Calculated properties

Mo2Ru3 (I4/mmm) by PBEsol (remark: without LO-TO splitting) → highest Γ-point phonon frequency 231 cm^-1
HfPdAl2 (P4/mmm) by SevenNet-0 (machine-learned potential) (remark: without LO-TO splitting) → highest Γ-point phonon frequency 277 cm^-1
Ti3Cu (Pm-3n) by PBEsol → heat of formation -0.09 eV atom⁻¹
CoNi2AgAl4 (P4/mmm) by PBEsol (remark: without LO-TO splitting) → highest Γ-point phonon frequency 352 cm^-1
La2CaSnO6 (R-3) by PET-OMAD-S (machine-learned potential) → stiffness matrix element C44 54.50 GPa, Poisson's ratio (Voigt–Reuss–Hill average) 0.285, polycrystalline longitudinal sound velocity 5.652 km/s, transverse elastic wave velocity in the polycrystal 3.100 km/s, Debye temperature (elastic) 421.5 K
BaSc2As2 (I4/mmm) by r2SCAN+SOC → heat of formation -1.27 eV atom⁻¹
Ag2Cu3Ge (R-3m) by PET-OMat-S (machine-learned potential) → K0 105 GPa
CoAlSi (P21/m), at 6 GPa by r²SCAN → minimum optical phonon frequency ω_min at the Γ point (imaginary modes negative) 195.7 cm^-1
Cd5SeTe4 (R3m), -3% biaxial strain in the (0001) plane, other dimensions held by PBEsol → E(ε) − E(0) 19.56 meV/atom, mean in-plane stress σ∥ (positive = tensile) -3.378 GPa
In5GaP4As2 (P1) by r2SCAN+D3(BJ)-ATM (remark: doubtful: it includes the strain energy of another functional's geometry) → alloy formation enthalpy from the C222 parent compounds Ga3P2As and In3P2As 10.31 meV/atom
CsTaO3 (R-3) by HSE06 → minimum optical phonon frequency ω_min at the Γ point (imaginary modes negative) 57.71 cm^-1
CuAgB2Se4 (P-1) by r2SCAN+SOC (remark: doubtful: it includes the strain energy of another functional's geometry) → alloy formation enthalpy from the C2/m parent compounds CuBSe2 and AgBSe2 -4.009 meV/atom
InSnTe (R-3m) by LDA → minimum optical phonon frequency ω_min at the Γ point (imaginary modes negative) 29.86 cm^-1
Cs2TaOCl5 (I4mm) by LDA → harmonic mean of the directional hole effective masses 1.308 mₑ
Sn5PbTe6 (P-31m) by HSE06 → heat of formation -0.25 eV atom⁻¹
ScZr3Al2 (P-4m2) by AM05 → average volume per atom 20.8 Å³ per atom
Fr2Rb6TeSe3 (Fmm2) by PBEsol → average electron effective mass 0.29 mₑ
hexagonal VSi2 by rSCAN (remark: doubtful: it includes the strain energy of another functional's geometry) → heat of formation -0.45 eV atom⁻¹; vs measured: formation enthalpy -125.52 kJ/mol (298 K)
GaAlSSe2 (Cc) by OFR2 → average volume per atom 23.4 Å³ per atom
BaB2HfO6 (R-3) by HSE06 → stiffness matrix element C13 67.88 GPa, stiffness matrix element C33 90.49 GPa, stiffness matrix element C44 24.60 GPa, Poisson's ratio (Voigt–Reuss–Hill average) 0.309, polycrystalline longitudinal sound velocity 5.319 km/s, transverse elastic wave velocity in the polycrystal 2.795 km/s
Ag3TaS2Te2 (C2) by mBEEF (remark: doubtful) → average electron effective mass 0.41 mₑ
TiTaWAl (Imm2) by HSEsol+SOC → calculated Eg 0.00 eV
LuCoH6 (R-3m), (0001) biaxial strain, ε = +2.25% by r²SCAN → E(ε) − E(0) 4.785 meV/atom, mean in-plane stress σ∥ (positive = tensile) 4.729 GPa
B19 VPt (Pmma) by WC → average Fermi velocity 3.232 10⁵ m/s
TaCr2 (I41/amd) by HSE12s (remark: doubtful: this method may have relaxed the cell to another structure than the given one) → mean density of states in a window of roughly ±0.4 eV centred on EF 0.600 states/eV per atom
PdCoO2 delafossite, under 2.5 GPa pressure by HSE06 → mean density of states in a window of roughly ±0.2 eV centred on EF 0.078 states/eV per atom
LaYO3 (P63/mmc) by PBEsol (remark: without LO-TO splitting) → highest Γ-point phonon frequency 582 cm^-1
Pt3Cu2Ge (Cmmm) by LDA (remark: doubtful: it includes the strain energy of another functional's geometry) → heat of formation -0.28 eV atom⁻¹
AlInN2 (P-4m2), +3% strain applied along the [100] axis by PBEsol+D4 → E(ε) − E(0) 7.184 meV/atom, longitudinal stress in uniaxial tension (+) or compression (−) 6.011 GPa
MgCdZn2Te4 (R3m) by MACE-MPA-0 (machine-learned potential) (remark: without LO-TO splitting) → highest Γ-point phonon frequency 255 cm^-1
Y2AgGa (P4/mmm) by v2-sregTM → mean density of states in a window of roughly ±0.2 eV centred on EF 0.667 states/eV per atom, average Fermi velocity 3.644 10⁵ m/s
Pb4SnTe5 (I4/mmm) by BLYP → heat of formation -0.43 eV atom⁻¹